Calculated properties

Compound  Case  Theory  Remark  Result
borophosphosilicate glass with three B and two P to 14 Si (modelled as Si28B6P4O75)  reaction B-O + HF → B-F + H-O of one molecule with one B-O bond, at one 1.35 Å bond picked as typical, with the attacked B bonded to 3 O, and the leaving O to 1 B and 1 Si at an angle of 142° to the bond, at the transition state  r²SCAN+rVV10  the glass is a bond-switching model; the highest of 2 saddles  imaginary wavenumber ν̃‡ with the spectator glass atoms fixed 869 cm⁻¹; d(B–O) between the attacked and leaving atoms 1.51 Å; d(B–F) between the attacked atom and the F from the molecule 1.69 Å; d(F_molecule–H_transferred) 1.14 Å; r(leaving O···transferred H) 1.25 Å
carbon-doped oxide (SiCOH) with two CH3 for every three Si (amorphous Si$_{27}$C$_{18}$O$_{45}$H$_{54}$ model)  reaction Si-CH3 + NH3 → Si-NH2 + CH4 of one molecule with one Si-CH3 bond, transition structure for one typical scissile bond (originally 1.83 Å), attack at Si bearing 3 O and 1 C, leaving-group C attached to 3 H and 1 Si at 108°, 111° and 113° to the intact bond  r²SCAN+rVV10  the glass is a bond-switching model  imaginary wavenumber ν̃‡ with the spectator glass atoms fixed 1191 cm⁻¹; d(Si–C) between the attacked and leaving atoms 2.22 Å; d(Si–N) between the attacked atom and the N from the molecule 1.86 Å; d(N_molecule–H_transferred) 1.38 Å; r(leaving C···transferred H) 1.31 Å
hydrogenated amorphous silicon carbonitride (SiCN:H) with 39% H (modelled as Si36N22C28H54)  reaction Si-N + CH3OH → Si-OCH3 + H-N of one molecule with one Si-N bond, at one 1.79 Å bond picked for a low product, with the attacked Si bonded to 4 N, and the leaving N to 3 Si at angles of 112° and 127° to the bond, at the transition state  r²SCAN+rVV10  the glass is a bond-switching model  imaginary wavenumber ν̃‡ with the spectator glass atoms fixed 1521 cm⁻¹; d(Si–N) between the attacked and leaving atoms 1.89 Å; d(Si–O) between the attacked atom and the O from the molecule 1.94 Å; d(O_molecule–H_transferred) 1.23 Å; r(leaving N···transferred H) 1.40 Å
non-crystalline SiC hydrogenated to 42 at.% H (cell formula Si$_{40}$C$_{44}$H$_{60}$)  reaction Si-Si + HF → Si-F + H-Si of one molecule with one Si-Si bond, at one 2.21 Å bond picked as typical, with the attacked Si bonded to 1 H, 2 C and 1 Si, and the leaving Si to 3 C and 1 Si at angles of 88°, 100° and 115° to the bond, at the transition state  r²SCAN+rVV10  the glass is a bond-switching model; other bonds change too; the attacked bond doesn't fully break  imaginary wavenumber ν̃‡ with the spectator glass atoms fixed 1029 cm⁻¹; distance of the leaving Si from the Si under attack 2.41 Å; d(Si–F) between the attacked atom and the F from the molecule 2.29 Å; d(F_molecule–H_transferred) 1.34 Å; r(leaving Si···transferred H) 1.79 Å